Simulation summary

r²SCAN+rVV10 gives Cd₁₅Hg₁₁AgTe₂₀Se₆ (R3m, no. 160) (no spin) a volume of 34.4 Å³/atom.
r²SCAN+rVV10 gives AlGaZnLi₂S₅ (P2₁, no. 4) a volume of 19.5 Å³/atom.
r2SCAN meta-GGA gives Cu₆La₉Sr₂BaN₁₂ (C2/m, no. 12) a volume of 17.8 Å³/atom.
HSEsol predicts that Na₂Si₂₅C₂₄H₁₅I (P1, no. 1) has a volume of 12.1 Å³/atom.
r2SCAN meta-GGA predicts that Al₆ZnOs₄Ge (P2, no. 3) has a volume of 13.8 Å³/atom.
r²SCAN+rVV10 gives Mo₂HgCaO₈ (P2/c, no. 13) a volume of 12.8 Å³/atom.
r2SCAN meta-GGA predicts that Pt₂NiTe₃ (C2/m, no. 12) has a volume of 22.6 Å³/atom.
r2SCAN meta-GGA predicts that Li2AlB2 (Cmmm) has a volume of 11.7 Å³/atom.
HSE06 hybrid DFT predicts that Hf₃Ca₂O₈ (P-1, no. 2) has a volume of 13.2 Å³/atom.
r²SCAN+rVV10 gives Bi₂MnTeO₁₄Se₂ (P-31c, no. 163) a volume of 13.9 Å³/atom.
r2SCAN meta-GGA gives Mo₄K₅AsO₁₆ (P-1, no. 2) a volume of 16.2 Å³/atom.
r2SCAN meta-GGA gives TaMg₂N₃ (C2/c, no. 15) a volume of 12.2 Å³/atom.